Calculated properties

compound, system, method, remark, E_act [eV], reverse reaction barrier relative to the adsorbed product state [eV]
otherwise clean Si(001)-2×1, "reaction H* + H* → H2(g) (recombinative desorption) at neighbouring atoms of two dimers in one row (Si-H and C-H), 2.36 nm² cell", RPBE//r2SCAN+rVV10, "r2SCAN+rVV10 missed its lab check on barriers; a state with two lone dangling bonds may have a lower, spin-polarized form", 2.52, 0.99